{"compound": "Si self-diffusion along the Σ3 (112)[1-10] symmetric tilt grain boundary in diamond-cubic Si", "system": "Q = 0", "method": "HSE06", "remark": "not checked against measurements; not relaxed in its magnetic state", "activation energy in the easiest direction minus the bulk value [eV]": -1.55}
{"compound": "polar orthorhombic (Pca21) Hf0.5Zr0.5O2 with Mg on 6.25% of the cation sites and compensating vacancies on 3.12% of the O sites", "system": "uniform switching with polar-spacer interchange, (111) film, ε_biax = 0%, one quasirandom Hf15Zr15Mg2O62 cell", "method": "HSE06 on r2SCAN+rVV10 geometries", "calculated band gap (at the transition state) [eV]": 5.43}
{"compound": "clean monoclinic HfO2(001) surface", "system": "Cl atom (bonded to Ta, and to Hf of the surface; Cl-Ta 2.40 Å, Cl-surface Hf 2.85 Å) of intact adsorbed TaCl5, at a coverage of 0.95/nm²", "method": "PBEsol ΔSCF on r2SCAN+rVV10 geometries", "remark": "not checked against measurements; the surface is metastable, as it has a lower form; at best metastable, as a reacted form is lower", "Cl 2p3/2 core-level shift vs. the mean of the 5 Cl atoms bonded to Ta in gas-phase TaCl5 [eV]": -1.18}
{"compound": "CH2CH2OH on Mo(110) with preadsorbed ethylbenzene (1.7 molecules/nm²)", "system": "1.75 nm² cell, PhEt: ethylbenzene", "method": "RPBE//rev-vdW-DF2", "remark": "the same calculation in rev-vdW-DF2 missed its lab check on clean surfaces; the search may have missed a lower arrangement of the layer", "ΔEf (vs. CH4(g), H2O(g), H2(g)) [eV]": 2.58}
{"compound": "gallium zinc oxide (amorphous, 1 Ga per 2 Zn)", "system": "O atom (bonded to 1 Ga and 2 Zn; 3.27 Å from the defect) at an O vacancy holding one H (charge -1; as H on metal; the missing O was bonded to 4 Zn; nearest metals Zn at 1.7 Å, Zn at 2.0 Å, Zn at 2.3 Å, Zn at 2.7 Å and Zn at 3.3 Å)", "method": "r2SCAN", "remark": "such values missed their lab check; a learned potential made the glass; it may ionize in a larger cell; metals trap two of the electrons, and in HSE06 such forms are almost never as stable as charge +1; includes a lasting rearrangement of the glass", "¹⁷O quadrupolar coupling constant C_Q [MHz]": 5.37, "asymmetry parameter of the nuclear quadrupole interaction": 0.45}
{"compound": "polar orthorhombic (Pca21) Hf0.5Zr0.5O2 with Ba on 3.12% of the cation sites and compensating vacancies on 1.56% of the O sites", "system": "film constrained in plane to the (001) net of the polar phase, biaxially strained by -1%, own lowest-energy orientation, alloy modeled by one Zr16Hf15BaO63 SQS", "method": "HSE06 on r2SCAN+rVV10 geometries", "remark": "not checked against measurements", "highest occupied state relative to that of the polar Pca2_1 film (anion alignment) [eV]": 0.00, "CBO with respect to the polar Pca21 film, aligned at the anions [eV]": 0.00}
{"compound": "hydroxylated rutile SnO2(110), with 4.7 terminal OH and 4.7 bridging OH per nm²", "system": "ordered monolayer of the aminosilane C16H37NSi (O-H* + R-SiMe2(NMe2) → O-SiMe2R* + HNMe2, R = dodecyl), coverage 2.33 molecules nm⁻², 1 per surface cell", "method": "rev-vdW-DF2", "remark": "this kind of calculation missed its lab check; sensitive to the slab's thickness; such changes were mostly too negative", "coating-induced vacuum level shift without band bending [eV]": -0.16}
{"compound": "otherwise clean InAs(110) surface", "system": "reaction H* + H* → H2(g) (recombinative desorption) at two bonded surface atoms (In-H and As-H), 1.57 nm² slab cell", "method": "HSE06-D3(BJ)//r2SCAN+rVV10", "remark": "not checked against measurements", "net reaction energy to the desorbed, separated products [eV]": 0.00, "ΔE_rxn (adsorbed products, before desorption) [eV]": -0.12, "ΔE_des of the gaseous product [eV]": 0.11}
{"compound": "indium zinc oxide (amorphous, 1 In per 2 Zn)", "system": "O atom (bonded to 1 In and 3 Zn; 3.89 Å from the defect) at an O vacancy (charge +2; the missing O was bonded to 2 In and 1 Zn; nearest metals In at 2.1 Å, Zn at 2.2 Å, In at 2.3 Å, Zn at 2.6 Å and Zn at 3.2 Å)", "method": "r2SCAN", "remark": "such values missed their lab check; a learned potential made the glass", "¹⁷O quadrupolar coupling constant C_Q [MHz]": 3.10, "asymmetry parameter of the nuclear quadrupole interaction": 0.47}
{"compound": "reaction producing In(OH)2(NH2)(H2O) plus InF2Cl(H2O) from In(OH)2(NHInF2(H2O))(H2O) and HCl in aqueous medium", "system": "undissociated solutes at 1 mol L⁻¹ in pure water, no explicit solvent molecules", "method": "ωB97M-V/C-PCM//B3LYP-D4", "remark": "checked against only a few measurements", "ΔG of reaction (25 °C) [kJ/mol]": -65.3}
{"compound": "Pd2Al3", "space_group": "P-3m1", "system": "(01-12) surface, D513 structure, 16.9 Å slab, relaxed in the 1×1 cell, cut between atomic planes 1.93 Å apart, with Pd and Al outermost on both sides", "method": "r2SCAN", "remark": "the indices depend on the axes' setting, which may be turned 180° about c from the usual one", "electron work function [eV]": 4.72}
{"compound": "Sb-doped Si3Ge (P-4m2, 1.04% of Si sites substituted, 3.8×10²⁰ cm⁻³)", "system": "chemically ordered alloy, neutral supercell dopants, site coordinated by 2 Si + 2 Ge, host r2SCAN lattice constants, mm2 site symmetry, SOC neglected", "method": "HSE06 on r2SCAN geometries", "remark": "this method missed its lab check; another form is close in energy, and other methods may prefer it", "c-axis optical effective mass of the undoped host at the same electron density in the rigid-band approximation [m₀]": 0.350, "m_opt,⊥c (undoped host, RBA, matched electron concentration) [m₀]": 0.470}
{"compound": "4H-silicon carbide", "system": "aluminum-aluminum pair (Al_Si–Al_Si), 4H polytype, charge -1, spin 1/2, on the hexagonal site of Si and the hexagonal site of Si, about Cs symmetry, nucleus: C with 4 Si at 1.87 to 1.89 Å, 2.99 Å from the atom with the most spin, mean of 2 alike", "method": "HSE06", "A_iso(¹³C) [MHz]": 1.59, "anisotropic ¹³C HFC A_aniso (A∥ = A_iso + 2A_aniso) [MHz]": 2.51, "spin density integrated over the atom's Voronoi cell [electrons]": 0.021, "s contribution to the site's PAW-sphere spin magnetisation [electrons]": 0.001, "site-projected net spin of p character (PAW sphere) [electrons]": 0.013}
{"compound": "elementary step SiF4* → SiF3* + F* at the Co/Si-terminated (110) surface of CoSi2", "method": "optB88-vdW//rev-vdW-DF2", "remark": "not checked against measurements", "reaction energy relative to isolated adsorbed species, without coadsorbate interactions [eV]": -0.41}
{"compound": "Ru(10-10) with 1.1×10¹⁴ cm⁻² Cl adsorbed on the terrace", "system": "etch step *RuO + *Cl → RuOCl(g) (the Ru is an adatom, and takes Cl from the terrace), lateral cell area of 0.92 nm²", "method": "RPBE//r2SCAN+rVV10", "remark": "not checked against measurements; its electronic state is in doubt; r2SCAN+rVV10's magnetism here may be an artefact", "surface reaction energy before product desorption [eV]": 0.06, "reaction energy with the product kept adsorbed in its lowest-energy geometry found [eV]": -0.32}
{"compound": "low quartz (silica)", "system": "hafnium-tin pair (Hf_Si–Sn_Si), charge -1, spin 1/2, about C1 symmetry, nucleus: Hf with 4 O at 1.87 to 1.94 Å, part of the defect, 3.49 Å from the atom with the most spin", "method": "HSE06", "remark": "a lower, rearranged state exists; the isotropic part lacks core polarization", "smallest-magnitude principal value of the ¹⁷⁷Hf hyperfine tensor [MHz]": 6.82, "¹⁷⁷Hf HFC principal value Aii (second largest in magnitude) [MHz]": 6.93, "¹⁷⁷Hf HFC principal value Aii (greatest in magnitude) [MHz]": 7.55}